Simulation summary

Gd2Ru3Pt (space group R-3m) by HSE => lowest optical phonon frequency at Γ (imaginary shown as negative) 92.14 cm^-1
La2NiZn (space group Amm2), +3% biaxial strain in the (001) plane, other dimensions held by PET-OMat-S (machine-learned potential) => E(ε) − E(0) 12.51 meV/atom, direction-averaged in-plane stress σip (positive for tension) 2.521 GPa
Be2Cd3S3Se2 (space group #160) by r²SCAN => lowest optical phonon frequency at Γ (imaginary shown as negative) 21.06 cm^-1
RbKO2 (space group C2/c), +2.25% uniaxial strain along [001] by r²SCAN => computed VBM–CBM gap 2.70 eV